First-principles data

Compound  Space group  System  Functional  Remark  Result
Hf5Te4  I4/m  substitutional Sb on the Hf site (SbHf) (12-fold site), 1 in 15  r²SCAN  -  density of states within about 0.4 eV of the Fermi energy 0.509 states/eV per atom
V3RuRh4  Amm2  neutral Ru-site vacancy (v_{Ru}), 32-atom cell  r²SCAN+rVV10  -  density of states within about 0.4 eV of the Fermi energy 0.857 states/eV per atom; spin polarization P close to the Fermi level 9.47 %; total spin magnetic moment of the cell 8.995 μB; largest atomic spin magnetic moment 1.094 μB
InAl3N3As  Pm  -  HSE  -  density of states within about 0.4 eV of the Fermi energy 0.027 states/eV per atom
Hf5Ti2C3N4  R3m  Zr substituting for Hf (site 5 of 5), 20% Zr  rev-vdW-DF2  -  density of states within about 0.4 eV of the Fermi energy 0.281 states/eV per atom
AuCu2Zn  Pmmm  substitutional Co on the Cu site (CoCu), 1 in 16  WC  -  density of states within about 0.4 eV of the Fermi energy 0.368 states/eV per atom; spin polarization P close to the Fermi level -17.97 %; total spin magnetic moment of the cell 1.131 μB; largest atomic spin magnetic moment 1.191 μB
Ta5Ru6Cu  Immm  -  r²SCAN+D3(BJ)+SOC  -  density of states within about 0.4 eV of the Fermi energy 0.697 states/eV per atom
Au8Ag3Ga2  Cmmm  neutral Ag antisite on the Au site (AgAu) (9-fold site), 26-atom cell  GGA-PBEsol  -  density of states within about 0.4 eV of the Fermi energy 0.297 states/eV per atom
LaPtAlO6  P312  neutral Pt interstitial, 27-atom cell  BEEF-vdW  -  density of states within about 0.4 eV of the Fermi energy 0.473 states/eV per atom
ZrRhGa  P-62m  substitutional Sc on the Zr site (ScZr), 11.1% Sc  r²SCAN  doubtful: the cells may differ in a second way, such as a distortion that only some of them made, so their differences needn't come from the stated change  density of states within about 0.4 eV of the Fermi energy 0.531 states/eV per atom
La4AuAg2In  R-3m  substitutional Sn on the In site (SnIn), 1 in 4  GGA-PBEsol  -  density of states within about 0.4 eV of the Fermi energy 0.933 states/eV per atom
Sn2Si3  Cm  -  DFT-LDA  -  density of states within about 0.4 eV of the Fermi energy 0.101 states/eV per atom
Y2Pt6P  C2/m  neutral P self-interstitial (P_{i}), 36-atom cell  HISS  -  density of states within about 0.4 eV of the Fermi energy 0.305 states/eV per atom